Experimentally, YbS (Fm-3m) has a zone-centre TO phonon of 203 cm⁻¹ (77 K, IR).
Task: estimate the PET-OMat, harmonic, on a structure that the potential relaxed and DFT didn't result for rock-salt ytterbium monosulfide.
Answer: Γ-point TO mode frequency 270 cm⁻¹

In experiments on YAlO3 (Pnma), the refractive index is 1.938 (at 589 nm) and the size of the birefringence is 0.017 (single crystal, at 589 nm).
Q: What does HSE06+D3 give for orthorhombic yttrium orthoaluminate (remark: of the electrons alone, at long wavelengths)?
A: The RI is 1.93 and the birefringence is 0.0257.